First-principles data

Formula, Symmetry, System, Method, Remark, Net spin moment of the cell [μB], Largest spin moment on one atom [μB]
iron orthoniobate, #65, "neutral point defect Vac_Nb, supercell of 36 atoms", GGA-PBE, doubtful, 0.001, 3.841